formula; space group; case; theory; mean atomic volume [Å^3/atom]
GeBiGaSe4; I-4m2; -; WC; 24.8
ScCu3Se3; R-3; (0001) biaxial strain, ε = -1.5%; vdW-DF-cx; 18.1